Calculated properties

Ta$_2$Ru$_3$Ga (space group Cmmm) by DFT-r2SCAN => Ta 5d electron count per atom (filled states) 3.7, tantalum 5d band centre (filled states only, Fermi level at zero) -4.03 eV, Ru 4d electron count per atom (filled states) 7.3, ruthenium 4d band centre (filled states only, Fermi level at zero) -3.63 eV, Ga 4s electron count per atom (filled states) 1.0, gallium 4s band centre (filled states only, Fermi level at zero) -8.32 eV
Ca2Au2Bi (space group Cmmm) by r2SCAN+rVV10 => ε$_2$^inter(3 eV) 11, ε$_2$^inter(5 eV) 5.2
La3Ge5 (space group P-62c) by DFT-r2SCAN => shortest Ge–Ge distance 2.53 angstrom, minimum lanthanum–germanium bond distance d$_{min}$ 3.16 angstrom
BaSrMnCu$_2$As$_2$O$_2$ (space group I4mm) by DFT-r2SCAN => Fermi-level DOS projected onto O 2p orbitals (per eV per O atom) 0.063
K$_6$Co$_2$O$_5$ (space group P4$_2$/mnm) by DFT-HSE06 => theoretical electronic band gap 2.83 eV
La$_2$Sb$_2$O$_7$ (space group P1) by r2SCAN+SOC => SOC-corrected r2SCAN band gap 2.32 eV
ScNi$_4$Ga (space group F$\bar{4}$3m) by DFT-r2SCAN => ε$_2$^inter(0.5 eV) 131, ε$_2$^inter(0.75 eV) 58, ε$_2$^inter(1 eV) 48, ε$_2$^inter(1.25 eV) 42, ε$_2$^inter(1.5 eV) 36, ε$_2$^inter(2 eV) 14
CaCuO2 (space group P4/mmm) by DFT-HSE06 => theoretical E$_g$^dir 3.08 eV